Calculated properties

Q: What does PBE0@PBE give for the (111) vacancy-ordered double perovskite cesium hexabromostannate surface (Fm-3m, #225) (film thickness 6.2 Å)?
A: The ionization potential is 7.54 eV.

Q: What does DFT-HSE06 give for the (010) surface of TiGeN2O (Cc) (6.0 Å film)?
A: The ionization potential is 6.13 eV.

Q: What does DFT-PBEsol give for the (11-20) Ga3BN3P surface (P3m1, #156) (film thickness 4.8 Å)?
A: The ionization potential is 5.44 eV.

Q: What does HSEsol give for the (11-20) Mg2SrF6 surface (P-31m, #162) (film thickness 7.9 Å)?
A: The ionization potential is 9.94 eV.

Q: What does DFT-HSE06 give for the (010) Al2In3N3P2 surface (Cm, #8) (film thickness 7.2 Å)?
A: The ionization potential is 5.69 eV.

Task: estimate the DFT-r2SCAN result for the (11-20) surface of LaNiO6I (P312) (7.8 Å film).
Answer: ionization potential 5.82 eV

Task: estimate the DFT-HSE06 result for the (110) distrontium silicide surface (Pnma, #62) (film thickness 8.6 Å) (remark: doubtful).
Answer: ionization potential 2.49 eV

Q: What does DFT-HSE06 give for the (010) rubidium hydrosulfide surface (P2_1/m, #11) (film thickness 10.1 Å)?
A: The ionization potential is 5.33 eV.